{"compound": "MoSi2-type Hf₂Cu", "space_group": "I4/mmm, no. 139", "method": "DFT (PBEsol)", "DOS near EF (about ±0.2 eV) [states/eV per atom]": 0.498, "average Fermi velocity [10⁵ m/s]": 4.162, "direction-averaged ωp [eV]": 3.706, "in-plane Drude plasma frequency [eV]": 3.896, "intraband plasma frequency ωp (E ∥ c) [eV]": 3.291, "directionally averaged resistivity–mean free path product [10⁻¹⁶ Ω m²]": 17.15}
{"compound": "HfRhCoAl", "space_group": "P4mm, no. 99", "system": "in the unit cell of TiRhCoAl", "method": "WC", "DOS near EF (about ±0.2 eV) [states/eV per atom]": 0.529, "average Fermi velocity [10⁵ m/s]": 3.503}
{"compound": "AuCu3-type YIn₃", "system": "under 2 GPa pressure", "method": "PW91", "DOS near EF (about ±0.2 eV) [states/eV per atom]": 0.440}
{"compound": "Nb₃In", "space_group": "Pm3̄n, no. 223", "method": "DFT (PBEsol)", "DOS near EF (about ±0.2 eV) [states/eV per atom]": 1.561}
{"compound": "magnesium germanium diphosphide", "space_group": "R3̄m, no. 166", "method": "DFT (PBE)", "DOS near EF (about ±0.2 eV) [states/eV per atom]": 0.489, "average Fermi velocity [10⁵ m/s]": 5.626}
{"compound": "ZrTaCu₂", "space_group": "P6̄m2, no. 187", "method": "LDA (VWN)", "DOS near EF (about ±0.2 eV) [states/eV per atom]": 0.632}
{"compound": "cubic rhenium(VI) oxide", "space_group": "Pm3̄m, no. 221", "system": "under 5 GPa pressure", "method": "DFT (PBEsol)", "DOS near EF (about ±0.2 eV) [states/eV per atom]": 0.211, "average Fermi velocity [10⁵ m/s]": 8.952, "Voigt–Reuss–Hill shear modulus [GPa]": 134.5, "Hill-averaged Young's modulus [GPa]": 348.2, "single-crystal elastic constant C11 [GPa]": 720.9, "single-crystal elastic constant C12 [GPa]": 62.79, "experimental value": "ReO3 (ReO3 type, Pm-3m) at ambient pressure: C11 = 570 GPa (single crystal, 303 K, free vibration resonance), C12 = 7 GPa (single crystal, 303 K, free vibration resonance); ReO3 (cubic, Pm-3m) at ambient pressure: shear modulus = 125.76 GPa (293 K, Hill average from single-crystal elastic constants, resonance)"}
{"compound": "HfAl₂", "space_group": "P6/mmm, no. 191", "method": "r2SCAN meta-GGA", "remark": "doubtful", "DOS near EF (about ±0.2 eV) [states/eV per atom]": 0.418}